Simulation summary

aqueous cleavage of the Ge-O bond of Ge(GeH3)3-OH (a cluster model of germanium) by HF2⁻, 3 added explicit waters, c(etchant) = 1 mol/L, associative path instead of the lowest path located
functional: PBE0-D3(BJ)/SMD//B3LYP-D4
remark: this method missed its lab check; rough, as a constrained structure stands in for a saddle
free energy of activation ΔG<sub>act</sub> (25 °C, max. rise from reactants or any prior minimum): 56.3 kJ mol⁻¹

initially clean diamond(100)-(2×1) with symmetric dimers after adsorption of 4.0 Cl atoms per nm², reaction Cl(g) → Cl(surface), surface area of 1.01 nm² per cell
functional: r2SCAN+rVV10
remark: this method missed its lab check on metals; r2SCAN+rVV10's magnetism here may be an artefact
ΔE<sub>r</sub> averaged over coverage from 0 to this value: -3.59 eV

amorphous InGaZnO_x (In/Ga/Zn molar ratio 2/1/2), O atom (neighbours Zn at 1.95 Å (which has 4 O), Ga at 2.15 Å (5 O), In at 2.18 Å (6 O), In at 2.24 Å (6 O); 3.5 Å from the defect) at an O vacancy (charge 0; the missing O was bonded to 2 Ga and 1 Zn; nearest metals Ga at 1.3 Å, Zn at 1.9 Å, Ga at 2.7 Å, Zn at 2.8 Å and In at 3.4 Å)
functional: LAK with a full core hole on r2SCAN geometries
remark: such values missed their lab check; a learned potential made the glass; includes a lasting rearrangement of the glass
O K-edge XAS onset shift vs. the same atom in the defect-free structure: 0.15 eV
shift in the center of gravity of the O K-edge absorption relative to the same atom without the defect: -0.10 eV

hydroxylated α-cristobalite SiO<sub>2</sub>(101) (single silanols, 4.9 OH/nm²), reaction Ga-O-H* + TiCl4 → Ga-O-TiCl3* + HCl (next cycle's ligand exchange; following O-H* + GaMe3 → O-GaMe2* + CH4 and then O-GaMe2* + H2O → O-GaMe(OH)* + CH4 and then O-GaMe(OH)* + H2O → O-Ga(OH)2* + CH4; the grafted Ga is bonded to one O and one OH of the surface), in-plane supercell area of 1.63 nm²
functional: r2SCAN+rVV10
remark: the starting surface has a lower form
vacuum-referenced highest occupied level of the unreacted slab: -7.76 eV
energy of the slab's lowest unoccupied state relative to the vacuum level before reaction: -1.70 eV
Δμ<sub>⊥</sub> per cell (TS minus unreacted surface, positive toward vacuum): -0.31 e Å

alpha-alumina, hafnium substitutional on aluminum next to a calcium substitutional on aluminum (HfAl–CaAl), charge -1, spin 1/2, about C3 symmetry, nucleus: O with 2 Al at 1.81 to 1.82 Å, 1 Hf at 2.13 Å and 1 Ca at 2.29 Å, 2.13 Å from the atom with the most spin, mean of 3 alike
functional: HSE06 hybrid DFT
isotropic hyperfine interaction with the oxygen-17 nucleus: -4.06 MHz
¹⁷O anisotropic HFCC A<sub>aniso</sub> (A∥ = A<sub>iso</sub> + 2A_aniso): -2.87 MHz
e²qQ/h for ¹⁷O: -3.41 MHz
quadrupolar asymmetry parameter η<sub>Q</sub>: 0.64
spin-up minus spin-down electron count in the atom's Voronoi cell: 0.035 electrons
PAW-sphere p spin population of the atom: 0.007 electrons

oxidation of the Si-Si bond in the silicon cluster model SiH(SiH<sub>3</sub>)<sub>2</sub>-SiH<sub>3</sub> by H<sub>2</sub>O<sub>2</sub> in aqueous solution, multistep oxidation in 1 M etchant with 6 extra explicit solvent waters
functional: LC-ωPBE-D3(BJ)/SMD//B3LYP-D4
remark: this method missed its lab check
free energy of activation ΔG<sub>act</sub> (25 °C, max. rise from reactants or any prior minimum): 144.3 kJ mol⁻¹
per-bond log10 TST rate (rate in s⁻¹) for 1 M etchant at T = 25 °C: -12.5

rutile titanium dioxide (space group P4<sub>2</sub>/mnm), missing oxygen atom next to a gallium substitutional on titanium (VO–GaTi), charge +2, spin 1/2, about C1 symmetry, nucleus: O with 2 Ti at 1.90 to 2.01 Å and 1 Ga at 1.95 Å, 2.68 Å from the atom with the most spin
functional: r2SCAN on HSE06 geometries
e²qQ/h for ¹⁷O: -3.01 MHz
spin-up minus spin-down electron count in the atom's Voronoi cell: 0.024 electrons

the product complex of the gas-phase ligand exchange Sc(Me-amd)Cp2 + SiH2Cl2 → ScCp2Cl + SiH2ClN(C(CH3)(NCH3))(CH3), singlet; Me-amd: N,N'-dimethylacetamidinate
functional: r2SCAN-D4//ωB97X-D3(BJ)
remark: not checked against measurements
relative enthalpy at 298 K (vs. separated reactants): -56.2 kJ mol⁻¹

clean (0001) surface of β-Si<sub>3</sub>N<sub>4</sub>, surface N atom (bonded to 2 Si, and to Si of the adsorbate; 0.2 Å below the adsorbate-free surface's top heavy atom) beside intact adsorbed SiH2(NHtBu)2, adsorption density 0.67 nm⁻²
functional: PBEsol ΔSCF on r2SCAN+rVV10 geometries
remark: its lab check passed, but had no case like this; the surface is metastable, as it has a lower form; partly dissociated, with a bond stretched by over 18%; at best metastable, as a reacted form is lower
E<sub>B</sub>(N 1s) (adsorbate-free surface E<sub>vac</sub> = 0, calibrated to one experimental line): 403.06 eV
N 1s relative binding energy (substrate line set to zero): 0.25 eV

product complex of the gas-phase ligand exchange Nb(N(CH3)2)5 + AlH(CH3)2 → NbH(N(CH3)2)4 + Al(N(CH3)2)(CH3)2, singlet state
functional: PBE0-D3(BJ)//ωB97X-D3(BJ)
remark: not checked against measurements
relative enthalpy at 298 K (vs. separated reactants): -166.8 kJ mol⁻¹

solid Mn(hmds)2(thf)2, molecular crystal, space group P21/c, Z = 4 in the primitive cell
functional: r2SCAN+rVV10//rev-vdW-DF2
remark: the same calculation in rev-vdW-DF2 missed its lab check on differences between like compounds
E<sub>sub</sub> (no ZPE or thermal corrections): 154.5 kJ mol⁻¹
approximate solid-to-gas enthalpy change at 298 K (static energy change − 2RT): 149.5 kJ mol⁻¹

aqueous cleavage of the Si-O bond of Si(OH)2-O in the ring Si(OH)2O(SiH2O)3 (a cluster model of SiO2) by F⁻ with NH4⁺, associative mechanism, 3 additional explicit waters, preformed etchant complex at 1 mol/L
functional: r2SCAN-D4/SMD//B3LYP-D4
remark: this method missed its lab check
free energy of activation ΔG<sub>act</sub> (25 °C, max. rise from reactants or any prior minimum): 53.8 kJ mol⁻¹
log10 of the Eyring rate constant per bond (s⁻¹) at 25 °C and 1 M preassociated etchant: 3.4

amorphous indium zinc oxide with an atomic In:Zn ratio of 2:1, O atom (bonded to 3 In and 1 Zn; 3.51 Å from the defect) at interstitial H (charge -1; as a hydroxyl; nearest metals In at 2.4 Å, In at 2.5 Å, Zn at 2.6 Å, In at 2.7 Å and In at 2.8 Å)
functional: r2SCAN meta-GGA
remark: such values missed their lab check; a learned potential made the glass; it may ionize in a larger cell; metals trap two of the electrons, and in HSE06 such forms are almost never as stable as charge +1; includes a lasting rearrangement of the glass
NQCC C_Q for ¹⁷O: 1.36 MHz
η<sub>Q</sub>: 0.68

amorphous InGaZnO_x (In/Ga/Zn molar ratio 1/3/2), Ga atom (bonded to 5 O; 2.43 Å from the defect) at an O vacancy (charge +2; the missing O was bonded to 1 In and 2 Ga; nearest metals In at 2.2 Å, Ga at 2.4 Å, Ga at 2.8 Å, Ga at 2.9 Å and Zn at 3.0 Å)
functional: r2SCAN meta-GGA
remark: such values missed their lab check; a learned potential made the glass
⁷¹Ga C_Q: 22.9 MHz
η<sub>Q</sub>: 0.32

Al/Ru-terminated RuAl(110) surface with adsorbed Al(CH<sub>3</sub>CH(CH<sub>2</sub>)CH<sub>3</sub>)2Cl
functional: optB88-vdW//rev-vdW-DF2
remark: the same calculation in rev-vdW-DF2 missed its lab check
energy of adsorption (negative = exothermic): -2.60 eV
formation energy relative to Al(s), CH<sub>4</sub>(g), HCl(g) and H<sub>2</sub>(g): 1.17 eV

bare θ-TaN(0001), ending in Ta, surface Ta atom (bonded to 3 N, and to C of the adsorbate; level with the adsorbate-free surface's top heavy atom) beside reacted HCOOH (split into CH2O (on Ta) and O (on Ta)), adsorption density 1.12 nm⁻²
functional: RPBE ΔSCF on r2SCAN+rVV10 geometries
remark: its lab check passed, but had no case like this; the surface is metastable, as it has a lower form; its calibration, in a metal, may not carry over; other products may be lower
binding energy of the Ta 4f7/2 photoemission line (zero at the Fermi level, calibrated using one measured line): 22.42 eV

zinc-blende ZnSe, indium substitutional on zinc (InZn), q = +1, defect density 1×10²⁰ cm⁻³, without phonon-carrier scattering
functional: r2SCAN + T-matrix and Boltzmann transport
remark: this method missed its lab check on dopants that give free carriers; the defect's scattering is probably a little low
average defect scattering rate of 0.5 THz phonons from the force-constant difference alone: 0.0075 ns⁻¹
average defect scattering rate of 1 THz phonons from the force-constant difference alone: 0.18 ns⁻¹
average defect scattering rate of 1.5 THz phonons from the force-constant difference alone: 1.6 ns⁻¹
average defect scattering rate of 2 THz phonons from the force-constant difference alone: 16 ns⁻¹
average defect scattering rate of 3 THz phonons from the force-constant difference alone: 7.0 ns⁻¹

reaction [Ag(C<sub>2</sub>H<sub>4</sub>NO<sub>2</sub>)(H<sub>2</sub>O)<sub>3</sub>] ⇌ [Ag(C<sub>2</sub>H<sub>4</sub>NO<sub>2</sub>)(OH)]⁻ + 2 H<sub>2</sub>O + H⁺ in aqueous solution, ligand, in any protonation state: glycinate
functional: PBE0-D3(BJ)/SMD//B3LYP-D4 with no outer waters and a literature proton hydration energy
remark: the same calculation in ωB97M-V/SMD missed its lab check; the method's mean absolute error on like measurements is 4.1 log units
pK_a at 25 °C: 10.7

SiCl<sub>2</sub>N(CH<sub>3</sub>)<sub>2</sub>(ads) → N(CH<sub>3</sub>)<sub>2</sub>(ads) + SiCl<sub>2</sub>(ads) on Mo<sub>5</sub>Si<sub>3</sub>(110) with Si termination
functional: RPBE//rev-vdW-DF2
remark: not checked against measurements
reaction energy relative to isolated adsorbed species, without coadsorbate interactions: -0.60 eV

B-niobium pentoxide (space group C2/c), indium substitutional on niobium (InNb)
functional: r2SCAN meta-GGA
off-center distance of the In dopant, charge state 0: 0.10 Å

amorphous InGaZnO_x (In/Ga/Zn molar ratio 1/2/1), O atom (neighbours Ga at 1.82 Å (which has 4 O), In at 2.12 Å (6 O), In at 2.19 Å (5 O)), pristine structure from quench run 8, 1 eV line broadening, absolute energy scale set by the measured peak of ZnO
functional: r2SCAN with half a core hole
remark: not checked against measurements; a learned potential made the glass
O K-edge XAS peak cross-section (1st of 3 peaks): 0.90 Mb
absolute height of the 2nd of 3 peaks in the oxygen K-edge absorption spectrum: 1.09 Mb
absolute height of the 3rd of 3 oxygen K-edge absorption peaks: 0.45 Mb

polar Pca2₁ orthorhombic Hf<sub>0.5</sub>Zr<sub>0.5</sub>O<sub>2</sub>, epitaxially strained to the (101) plane of the polar phase at +3% biaxial strain, in its own lowest-energy orientation, single Hf<sub>16</sub>Zr<sub>16</sub>O<sub>64</sub> SQS
functional: DFT (PBEsol)
remark: not checked against measurements
energy above the polar Pca2_1 film: 0.0 meV per formula unit

cubic yttrium oxide, cobalt substitutional on yttrium (CoY), Y site with O coordination number 6 and average bond distance 2.28 Å, supercell moment 5 μB for charge +3, 6 μB for charge +2
functional: HSE06 hybrid DFT
remark: the same atoms are lower as another defect; may be a broken-symmetry spin state; the spin is unsure; the host also self-traps holes; such energies were too low in their lab check
vertical photoionization energy for hole emission from charge state +3: 1.47 eV

amorphous InGaZnO_x (In/Ga/Zn molar ratio 3/2/1), O atom (neighbours Zn at 1.98 Å (which has 4 O), In at 2.09 Å (5 O), In at 2.15 Å (5 O), In at 2.43 Å (5 O); 2.58 Å from the defect) at interstitial H (charge -1; as H on metal; nearest metals Zn at 1.8 Å, In at 1.8 Å, In at 2.7 Å, Zn at 3.3 Å and Zn at 3.3 Å)
functional: r2SCAN meta-GGA
remark: not checked against measurements; a learned potential made the glass; usually not the lowest form at this charge; without the cell's charged background, about 0.2 eV higher per unit of positive charge; with the core hole its sign may differ
initial-state O 1s binding energy relative to the average for oxygen in the defect-free film: 0.02 eV
initial-state contribution to the O 1s binding energy shift, referenced to the same atom with no defect present: -0.56 eV

Si(100)-2×1 surface saturated with H–Si–Si–NH<sub>2</sub> dimers, all oriented the same way within a row, C atom (bonded to 3 H and Al; one of 3 alike) of intact adsorbed AlMe3, adsorption density 0.85 nm⁻²
functional: PBEsol ΔSCF on r2SCAN+rVV10 geometries
remark: its lab check passed, but had no case like this
E<sub>B</sub>(C 1s) (adsorbate-free surface E<sub>vac</sub> = 0, calibrated to one experimental line): 287.12 eV

adsorbate-free Ag(111) surface, ordered monolayer of the carboxylic acid C11H5F17O2 (R-COOH → RCOO* + ½ H2, R = 1H,1H,2H,2H-perfluorodecyl), packing density 2.32 molecules/nm², 1 per supercell
functional: rev-vdW-DF2
remark: this kind of calculation missed its lab check; such changes were mostly too negative
WF shift vs. uncoated substrate: 0.60 eV

fourth transition state in the aqueous cleavage of the Si-O bond of SiF3-OGa(OH)2(H2O) (a cluster model of a silicate of Ga) by acid hydrolysis with H3O⁺, 3 further explicit waters, etchant at 1 mol/L, associative path; at this point: Si-O breaks and H transfer
functional: B3LYP-D4/C-PCM
Si–O_LG distance (LG: leaving group): 2.716 Å
magnitude of the imaginary wavenumber: 108 cm-1

breaking of the Si-Sn bond in a cluster model of SiGeSn, SiH<sub>2</sub>(OH)-SnH<sub>3</sub>, on reaction with F⁻ in the aqueous phase, explicit solvation by 3 further H2O, 1 mol dm⁻³ etchant, by an associative mechanism
functional: ωB97M-V/C-PCM//B3LYP-D4
remark: this method missed its lab check; no saddle was found, so a constrained structure stands in for it; in ωB97M-V/SMD it lies below a neighboring minimum, so is no barrier from that side
ΔG(isolated reactants → transition state 2) for cleavage of the Si–Sn bond at 25 °C: 19.0 kJ mol⁻¹

monoclinic gallium oxide, missing oxygen atom next to a carbon substitutional on oxygen (VO–CO), at O sites with 3 Ga neighbors (average 1.91 Å) and 4 Ga neighbors (average 2.01 Å), spin moment 1 μB in the +1 charge state and 0 μB in the 0 charge state, with the 0 charge state in a metastable structure
functional: HSE06 hybrid DFT
remark: one charge is never the lowest (negative U)
(+/0) thermodynamic transition level above the valence band edge: 3.74 eV
(+/0) thermodynamic transition level below the conduction band edge: 0.47 eV

the reaction CH3N(CH)CH2CN(CH)CH3* → CH3N(C)CH2CN(CH)CH3* + H* on Co(0001)
functional: rev-vdW-DF2
remark: not checked against measurements
reaction energy relative to isolated adsorbed species, without coadsorbate interactions: -0.55 eV

F⁻-mediated oxidation of the Si-Si linkage of cluster SiH<sub>2</sub>F-SiH<sub>3</sub> (silicon model) by H<sub>2</sub>O<sub>2</sub> in H2O, 3 extra explicit H2O, preassociated etchant at 1 mol/L, multistep oxidation
functional: ωB97M-V/C-PCM//B3LYP-D4
remark: this method missed its lab check
Gibbs free energy barrier at 25 °C (largest rise from the reactants or any preceding minimum, including off-path minima): 50.2 kJ mol⁻¹
log10 of the Eyring rate constant per bond (s⁻¹) at 25 °C and 1 M preassociated etchant: 4.0

HCl-modified Ge(100) (1.6 HCl nm⁻² added to the bare p(2×2) buckled-dimer surface), recoil ejection of Cl from the surface, individual trajectory of chlorine recoiling perpendicularly outward from the very top of the slab, initial kinetic energy 4.036 eV, 1 Cl–Ge bond to the surface, 0 K, 1.28 nm² cell
functional: r2SCAN molecular dynamics
force on chlorine directed back towards the surface at 13.11 fs: 2.17 eV/Å
force on chlorine directed back towards the surface at 24.1 fs: 1.88 eV/Å
force on chlorine directed back towards the surface at 41.7 fs: 1.35 eV/Å
force on chlorine directed back towards the surface at 61.5 fs: 0.71 eV/Å
force on chlorine directed back towards the surface at 85.7 fs: 0.33 eV/Å